First-principles data

## fergusonite NbLaO4 (space group C2/c, No. 15)
GGA-PBEsol results
remark: doubtful
mh* (harmonic average over directions): 1.911 m_0

## Tl5Br4I (space group C2/m, No. 12), (001)-plane biaxial strain: -1.5%
r²SCAN results
mh* (harmonic average over directions): 0.421 m_0
strain energy: 1.233 meV atom⁻¹
average of the two in-plane principal stresses (tension taken as positive): -0.322 GPa

## Ba4Zr3TiO12 (space group P4/mmm)
GGA-PBEsol results
remark: doubtful
mh* (harmonic average over directions): 1.392 m_0

## Mo3SSe5 (space group Cm, No. 8), (001)-plane biaxial strain: -1.5%
rev-vdW-DF2 results
mh* (harmonic average over directions): 0.903 m_0
strain energy: 3.946 meV atom⁻¹
average of the two in-plane principal stresses (tension taken as positive): -2.024 GPa

## SiC2N4 (space group Pn-3m, No. 224), ε_biax = +3% in the (001) plane, all other strains zero
HSE results
remark: doubtful
mh* (harmonic average over directions): 0.889 m_0

## Mg2Cd5STe6 (space group Cm), +2% uniaxial strain along [010]
r²SCAN results
mh* (harmonic average over directions): 0.487 m_0
strain energy: 1.528 meV atom⁻¹
longitudinal stress in uniaxial tension (+) or compression (−): 0.779 GPa

## HfZrMg2N4 (space group P2/m, No. 10)
EV93 results
mh* (harmonic average over directions): 0.491 m_0

## Ag4Be2SiGeS8 (space group Amm2, No. 38)
LAK results
remark: doubtful
mh* (harmonic average over directions): 0.670 m_0

## Cd4Se3Te (space group Cm)
mBJ results
mh* (harmonic average over directions): 0.445 m_0

## MoHgBa2O6 (space group I4/m, No. 87)
r²SCAN results
remark: doubtful
mh* (harmonic average over directions): 0.717 m_0

## CdPbSe2 (space group Pmc21, No. 26)
AM05 results
mh* (harmonic average over directions): 0.606 m_0

## A-type La2O3, under +4.5% shear between [1-100] and [0001]
PBEsol+D3(BJ) results
remark: doubtful
mh* (harmonic average over directions): 1.436 m_0

## C5H8NO3PS (space group P21/c, No. 14)
r²SCAN+D3(BJ) results
remark: doubtful
mh* (harmonic average over directions): 4.962 m_0

## Y3TaO7 (space group Cmcm), -3% biaxial strain in the (010) plane, other dimensions held
GGA-PBEsol results
mh* (harmonic average over directions): 1.823 m_0
strain energy: 32.74 meV atom⁻¹
average of the two in-plane principal stresses (tension taken as positive): -13.95 GPa

## Y2OS2 (space group P4/nmm, No. 129)
HISS results
remark: doubtful
mh* (harmonic average over directions): 0.989 m_0

## AlSc4AgSe8 (space group P-42m, No. 111), [100] axis strained uniaxially by +2.4%
r²SCAN results
mh* (harmonic average over directions): 1.306 m_0
strain energy: 0.910 meV atom⁻¹
longitudinal stress in uniaxial tension (+) or compression (−): 0.456 GPa